Computed values

| formula | space group | functional | remark | CBM effective mass [m_0] |
|---|---|---|---|---|
| C2H8Cl2N4S2Zn | P-1 | DFT (PBEsol) | doubtful | 6.56 |
| trigonal MgCd5Se2Te4 | P3m1 | r2SCAN meta-GGA | - | 0.12 |